solid Cd(tmeda)(C8H4F3O2S)2 (C8H4F3O2S has SMILES O=C(C=C([O-])C(F)(F)F)c1cccs1), molecular crystal, space group P21/c, 4 formula units per primitive cell / rev-vdW-DF2 / dens. 1.704 g/cc / unique-axis lattice constant 8.103 angstrom
a-Ti60Al15N25, melt-quenched / DFT (PBEsol) (remark: a learned potential made the glass) / mass-to-volume ratio m/V 4.49 g/cc
lanthanum–yttrium co-doped tetragonal HfO2 (P42/nmc), on 3.12% and 3.12% of cation sites respectively, with 1.56% of O sites vacant as compensation, stress-free, one quasi-random Hf30LaYO63 cell / r²SCAN+rVV10 (remark: the tetragonal cell is distorted, and is tetragonal only on average) / crystallographic density 10.212 g/cc / effective phonon frequency of the polar modes 251 cm-1
nickel monoaluminide in Pm-3m, #221, randomly distributed substitutional Hf on Al sites, 2.8 per 100 lattice sites, or 6% of the Al sites / DFT (PBEsol) / volumetric mass density 6.55 g/cc / relative volume difference from the pristine crystal with the same number of sites (uncertain by 0.5 percentage points or more) 2.4 %
amorphous Ti30Al45N25, melt-quenched / DFT (PBEsol) (remark: its elements have begun to separate, so it may depend on the cell's size; a learned potential made the glass) / mass-to-volume ratio m/V 3.63 g/cc
a-Sc2Al, melt-quenched / DFT (PBEsol) (remark: a learned potential made the glass) / mass-to-volume ratio m/V 3.03 g/cc / volume change from the P63/mmc crystal with as many atoms (uncertain by 0.5 points or more) 3.2 %
a-Ti48Si12N40, melt-quenched / DFT (PBEsol) (remark: a learned potential made the glass) / mass-to-volume ratio m/V 4.51 g/cc
wurtzite ZnO doped with 25% Cd on the cation sites, (0001) film at 0% biaxial strain, one quasi-random Zn36Cd12O48 cell / r²SCAN+rVV10 / crystallographic density 6.112 g/cc / effective polar phonon frequency perpendicular to c 387 cm-1 / effective polar-mode frequency along the c-axis 359 cm-1